Crystal & System & Method & Remark & NQCC C_Q for ¹⁷O [MHz] \\
\hline
a-InGaZnO$_4$ at a low density of 4.75 g/cm³ & O atom (bonded to 1 In, 1 Ga and 1 Zn; 3.42 Å from the defect) at an O vacancy (charge +2; the missing O was bonded to 1 Ga and 2 Zn; nearest metals Ga at 2.5 Å, Zn at 2.8 Å, Zn at 2.9 Å, In at 3.0 Å and Ga at 3.7 Å) & HSE06 on r2SCAN geometries & such values missed their lab check; a learned potential made the glass & 5.13 \\